First-principles data

La2Zn3Al [Imm2] by r²SCAN => field gradient Vzz (Al) 1.71 ×10²¹ V/m², field gradient's asymmetry (Al) 0.51, quadrupole coupling size (Al) 6.06 MHz, highest NQR line (Al) 1.74 MHz
C9H6BrClS [P21/c] by r2SCAN+rVV10 => field gradient Vzz (S) 17.3 ×10²¹ V/m², field gradient's asymmetry (S) 0.68, quadrupole coupling size (S) 29.0 MHz, highest NQR line (S) 15.6 MHz, field gradient Vzz (Br) 70.4 ×10²¹ V/m², field gradient's asymmetry (Br) 0.01
tungsten oxytetrachloride [I4] by r2SCAN+rVV10 => field gradient Vzz (W) -10.9 ×10²¹ V/m², field gradient's asymmetry (W) 0.00, field gradient Vzz (O) 0.17 ×10²¹ V/m², field gradient's asymmetry (O) 0.00, quadrupole coupling size (O) 0.105 MHz, highest NQR line (O) 0.032 MHz
Cs3Sn4Br12 [Im-3m] by r2SCAN+rVV10 => field gradient Vzz (Cs) 0.59 ×10²¹ V/m², field gradient's asymmetry (Cs) 0.25, quadrupole coupling size (Cs) 0.049 MHz, highest NQR line (Cs) 0.010 MHz, field gradient Vzz (Sn) 1.25 ×10²¹ V/m², field gradient's asymmetry (Sn) 0.00
TbPd2Si [Pnma] by r²SCAN => field gradient Vzz (Pd) -6.63 ×10²¹ V/m², field gradient's asymmetry (Pd) 0.66, quadrupole coupling size (Pd) 106 MHz, highest NQR line (Pd) 29.6 MHz, field gradient Vzz (Si) 1.90 ×10²¹ V/m², field gradient's asymmetry (Si) 0.80
CaIn2Te4 [Cccm] by r2SCAN+rVV10 => field gradient Vzz (Ca) -0.94 ×10²¹ V/m², field gradient's asymmetry (Ca) 0.39, quadrupole coupling size (Ca) 0.932 MHz, highest NQR line (Ca) 0.197 MHz, field gradient Vzz (In) -4.42 ×10²¹ V/m², field gradient's asymmetry (In) 0.86
Ba3SrMg [Pm-3m] by r²SCAN => field gradient Vzz (Sr) -2.73 ×10²¹ V/m², field gradient's asymmetry (Sr) 0.00, quadrupole coupling size (Sr) 20.1 MHz, highest NQR line (Sr) 3.36 MHz, field gradient Vzz (Mg) -0.93 ×10²¹ V/m², field gradient's asymmetry (Mg) 0.16
Rh2ZrSn [Pmmn] by r²SCAN => field gradient Vzz (Sn) 0.35 ×10²¹ V/m², field gradient's asymmetry (Sn) 0.53
CaNi4Ge [Cmmm] by r²SCAN => field gradient Vzz (Ca) 3.09 ×10²¹ V/m², field gradient's asymmetry (Ca) 0.54, quadrupole coupling size (Ca) 3.05 MHz, highest NQR line (Ca) 0.634 MHz, field gradient Vzz (Ge) 7.31 ×10²¹ V/m², field gradient's asymmetry (Ge) 0.34
Ac2H2TeS [P-3m1] by r²SCAN => field gradient Vzz (Te) 7.51 ×10²¹ V/m², field gradient's asymmetry (Te) 0.00, field gradient Vzz (S) 0.24 ×10²¹ V/m², field gradient's asymmetry (S) 0.00, quadrupole coupling size (S) 0.405 MHz, highest NQR line (S) 0.202 MHz
LaYPTe [R3m] by r2SCAN+rVV10 => field gradient Vzz (La) -0.66 ×10²¹ V/m², field gradient's asymmetry (La) 0.00, quadrupole coupling size (La) 3.29 MHz, highest NQR line (La) 0.706 MHz, field gradient Vzz (Y) -1.80 ×10²¹ V/m², field gradient's asymmetry (Y) 0.00
ScZrZn [I4mm] by r²SCAN => field gradient Vzz (Sc) -0.83 ×10²¹ V/m², field gradient's asymmetry (Sc) 0.00, quadrupole coupling size (Sc) 4.44 MHz, highest NQR line (Sc) 0.951 MHz, field gradient Vzz (Zr) 0.71 ×10²¹ V/m², field gradient's asymmetry (Zr) 0.00
La2SnSe4 [C2/m] by r2SCAN+rVV10 => field gradient Vzz (La) 7.35 ×10²¹ V/m², field gradient's asymmetry (La) 0.60, quadrupole coupling size (La) 36.6 MHz, highest NQR line (La) 7.55 MHz, field gradient Vzz (Sn) -4.63 ×10²¹ V/m², field gradient's asymmetry (Sn) 0.07
MgPTe3 [R-3] by r2SCAN+rVV10 => field gradient Vzz (Te) 78.7 ×10²¹ V/m², field gradient's asymmetry (Te) 0.04
discandium carbide [Pnnm] by r²SCAN => field gradient Vzz (Sc) -6.32 ×10²¹ V/m², field gradient's asymmetry (Sc) 0.71, quadrupole coupling size (Sc) 33.6 MHz, highest NQR line (Sc) 6.81 MHz, field gradient Vzz (C) -0.76 ×10²¹ V/m², field gradient's asymmetry (C) 0.52
AgMgVO4 [Pnma] by r²SCAN => field gradient Vzz (V) -2.91 ×10²¹ V/m², field gradient's asymmetry (V) 0.86, quadrupole coupling size (V) 3.66 MHz, highest NQR line (V) 0.721 MHz
La2Ag2In [P4/mbm] by r²SCAN => field gradient Vzz (La) 0.66 ×10²¹ V/m², field gradient's asymmetry (La) 0.11, quadrupole coupling size (La) 3.27 MHz, highest NQR line (La) 0.699 MHz, field gradient Vzz (Ag) 9.62 ×10²¹ V/m², field gradient's asymmetry (Ag) 0.05
CaAu4In [Cmmm] by r²SCAN => field gradient Vzz (Ca) -0.67 ×10²¹ V/m², field gradient's asymmetry (Ca) 0.18, quadrupole coupling size (Ca) 0.658 MHz, highest NQR line (Ca) 0.141 MHz, field gradient Vzz (In) 0.89 ×10²¹ V/m², field gradient's asymmetry (In) 0.57
Zr2NbTe4 [C2/m] by r2SCAN+rVV10 => field gradient Vzz (Zr) -4.96 ×10²¹ V/m², field gradient's asymmetry (Zr) 0.10, quadrupole coupling size (Zr) 21.1 MHz, highest NQR line (Zr) 6.32 MHz, field gradient Vzz (Nb) -3.30 ×10²¹ V/m², field gradient's asymmetry (Nb) 0.96
TiCr5 [Cmmm] by r²SCAN => field gradient Vzz (Ti) -1.37 ×10²¹ V/m², field gradient's asymmetry (Ti) 0.09, quadrupole coupling size (Ti) 8.16 MHz, highest NQR line (Ti) 1.75 MHz
FrRh(SO4)2 [P-1] by r²SCAN => field gradient Vzz (Fr) 14.7 ×10²¹ V/m², field gradient's asymmetry (Fr) 0.61, field gradient Vzz (Rh) -2.09 ×10²¹ V/m², field gradient's asymmetry (Rh) 0.37, field gradient Vzz (S) -2.39 ×10²¹ V/m², field gradient's asymmetry (S) 0.12
Mn3Rh4Ge [I4/mmm] by r²SCAN => field gradient Vzz (Rh) 1.04 ×10²¹ V/m², field gradient's asymmetry (Rh) 0.01, field gradient Vzz (Ge) 0.57 ×10²¹ V/m², field gradient's asymmetry (Ge) 0.00, quadrupole coupling size (Ge) 2.69 MHz, highest NQR line (Ge) 0.448 MHz
TlHgPuCl6 [P-31c] by r2SCAN+U => field gradient Vzz (Tl) -1.27 ×10²¹ V/m², field gradient's asymmetry (Tl) 0.51, field gradient Vzz (Cl) 7.10 ×10²¹ V/m², field gradient's asymmetry (Cl) 0.82, quadrupole coupling size (Cl) 14.0 MHz, highest NQR line (Cl) 7.77 MHz
YAm4O9 [Imm2] by r²SCAN => field gradient Vzz (Y) 9.00 ×10²¹ V/m², field gradient's asymmetry (Y) 0.76